Simulation summary

Q: What does PBEsol give for Fe₂Pt₃Co [P4/mmm]?
A: The total magnetic moment per atom is 1.45 Bohr magnetons per atom.